compound & space group & method & calculated band gap [eV] \\
\hline
tetragonal LuMgNO & P4/mmm & DFT (LDA) & 0.80 \\